atomic F adsorbed as a layer on the Si-terminated (021) face of ZrSi$_{2}$ (axes c < a < b, 4.9 F atoms/nm²) was studied in r2SCAN+rVV10 on rescaled rev-vdW-DF2 geometries (remark: the same calculation in rev-vdW-DF2 missed its lab check on pure metals), where its mean adsorption energy per F atom (F taken from gaseous HF minus ½ H2, negative if exothermic) equals -1.42 eV.
a layer of atomic F on the Al/Ir-terminated IrAl(110) surface (5.9 F atoms/nm²) was studied in rev-vdW-DF2 (remark: this method missed its lab check on pure metals), where its mean adsorption energy per F atom (F taken from gaseous HF minus ½ H2, negative if exothermic) equals -0.82 eV.